diamond cubic Si (space group Fd-3m), vacancy of Si next to interstitial F, net spin 1 μB at charge 0 and 2 μB at charge -1 by r2SCAN (remark: the spin is unsure; the carrier changes its orbital on the way; such barriers missed their lab check, and real ones can be far lower) -> classical capture barrier from the configuration-coordinate curves (electron capture at charge 0) 0.01 eV, Marcus capture barrier (electron capture at charge 0) 0.00 eV, Marcus capture barrier (hole capture at charge -1) 0.60 eV
monoclinic HfO2 (space group P21/c, #14), S-for-O substitution, O site with 3 Hf ligands, mean bond length 2.08 Å, net spin moment 0 μB when the charge is +6 and 1 μB when it is +5, metastable geometry at charge +6 by r2SCAN (remark: it has rearranged away from the named sites; the same atoms are lower as another defect; one charge is never the lowest (negative U); an unsure charge correction; one vibration describes it poorly; the host also self-traps holes; such barriers missed their lab check, and real ones can be far lower) -> classical capture barrier from the configuration-coordinate curves (hole capture at charge +5) 0.81 eV
cubic GaP, Tc-for-Ga substitution, spin-polarized, total moment 1 μB at charge state +1 and 0 μB at charge state 0 by r2SCAN (remark: such barriers missed their lab check, and real ones can be far lower) -> classical capture barrier from the configuration-coordinate curves (hole capture at charge 0) 0.00 eV, Marcus capture barrier (hole capture at charge 0) 0.00 eV
wurtzite AlN (space group P63mc, #186), C-for-N substitution, spin-polarized, total moment 1 μB at charge state +4 and 0 μB at charge state +3 by r2SCAN (remark: it has rearranged away from the named sites; one charge is never the lowest (negative U); the spin is unsure; a lower electronic state was found; an unsure charge correction; one charge would lose its carrier to a band; such barriers missed their lab check, and real ones can be far lower) -> classical capture barrier from the configuration-coordinate curves (hole capture at charge +3) 0.37 eV, Marcus capture barrier (hole capture at charge +3) 0.35 eV
bixbyite In2O3 (space group Ia-3, #206), P-for-O substitution, spin-polarized, total moment 1 μB at charge state +4 and 0 μB at charge state +3 by DD-r²SCAN (remark: it has rearranged away from the named sites; one charge is never the lowest (negative U); one vibration describes it poorly; from an extrapolated curve; such barriers missed their lab check, and real ones can be far lower) -> classical capture barrier from the configuration-coordinate curves (electron capture at charge +4) 0.44 eV
wurtzite GaN, Pt interstitial, spin-polarized, total moment 1 μB at charge state +1 and 0 μB at charge state 0 by HISS (remark: from an extrapolated curve; such barriers missed their lab check, and real ones can be far lower) -> classical capture barrier from the configuration-coordinate curves (hole capture at charge 0) 0.60 eV
sapphire (Al2O3), Ir-for-Al substitution, spin-polarized, total moment 1 μB at charge state -3 and 0 μB at charge state -4 by DD-r²SCAN (remark: one charge is never the lowest (negative U); an unsure charge correction; one vibration describes it poorly; such barriers missed their lab check, and real ones can be far lower) -> classical capture barrier from the configuration-coordinate curves (electron capture at charge -3) 0.17 eV, Marcus capture barrier (electron capture at charge -3) 0.03 eV
zinc blende GaAs (space group F-43m, #216), vanadium-for-Ga substitution, spin-polarized, total moment 2 μB at charge state 0 and 3 μB at charge state -1 by HSE06 (remark: from an extrapolated curve; such barriers missed their lab check, and real ones can be far lower) -> classical capture barrier from the configuration-coordinate curves (electron capture at charge 0) 0.00 eV
beta-Si3N4, As-for-N substitution, nitrogen site having 3 silicon neighbours, mean distance 1.74 Å, excess of spin-up over spin-down worth 1 μB at charge -3 and 0 μB at charge -4 by DD-r²SCAN (remark: it has rearranged away from the named sites; one charge is never the lowest (negative U); an unsure charge correction; such barriers missed their lab check, and real ones can be far lower) -> classical capture barrier from the configuration-coordinate curves (electron capture at charge -3) 0.03 eV, Marcus capture barrier (electron capture at charge -3) 0.02 eV
CuAu-type In0.5Ga0.5As, Pt-for-Ga substitution, spin-polarized, total moment 1 μB at charge state 0 and 0 μB at charge state -1 by HSE06 (remark: from an extrapolated curve; such barriers missed their lab check, and real ones can be far lower) -> classical capture barrier from the configuration-coordinate curves (hole capture at charge -1) 0.19 eV
β-Ga2O3 (space group C2/m), As on O's site, on the O site with 3 Ga neighbours at a mean 1.91 Å, net spin 1 μB at charge +2 and 0 μB at charge +1, in a metastable form at charge +1 by HSE06 (remark: one charge is never the lowest (negative U); the host also self-traps holes; such barriers missed their lab check, and real ones can be far lower) -> classical capture barrier from the configuration-coordinate curves (hole capture at charge +1) 0.34 eV, Marcus capture barrier (hole capture at charge +1) 0.28 eV
InGaZnO4 (space group P2/m, #10), N interstitial, no cation disorder, net spin moment 1 μB in charge state +2 and 2 μB in charge state +1, charge state +2 being a metastable configuration by HSE06 (remark: one charge is never the lowest (negative U); such barriers missed their lab check, and real ones can be far lower) -> classical capture barrier from the configuration-coordinate curves (electron capture at charge +2) 0.04 eV
4H-SiC (space group P63mc, #186), W interstitial, spin-polarized, total moment 1 μB at charge state +3 and 0 μB at charge state +2 by HSE06 (remark: such barriers missed their lab check, and real ones can be far lower) -> classical capture barrier from the configuration-coordinate curves (hole capture at charge +2) 0.04 eV, Marcus capture barrier (hole capture at charge +2) 0.02 eV
B1 MgO, S-for-O substitution, spin-polarized, total moment 0 μB at charge state +4 and 1 μB at charge state +3 by DD-r²SCAN (remark: a lower electronic state was found; one charge is never the lowest (negative U); an unsure charge correction; one vibration describes it poorly; from an extrapolated curve; such barriers missed their lab check, and real ones can be far lower) -> classical capture barrier from the configuration-coordinate curves (electron capture at charge +4) 2.02 eV
alpha-quartz SiO2, Cu interstitial, N↑ − N↓ equivalent to 1 μB at q = 0 and 0 μB at q = -1, higher-lying local minimum at q = -1 by HISS (remark: one charge is never the lowest (negative U); such barriers missed their lab check, and real ones can be far lower) -> classical capture barrier from the configuration-coordinate curves (electron capture at charge 0) 0.07 eV, Marcus capture barrier (electron capture at charge 0) 0.07 eV
diamond-cubic Ge (space group Fd-3m), Rh on Ge's site, net spin 1 μB at charge 0 and 0 μB at charge -1 by HISS (remark: from an extrapolated curve; such barriers missed their lab check, and real ones can be far lower) -> classical capture barrier from the configuration-coordinate curves (hole capture at charge -1) 0.22 eV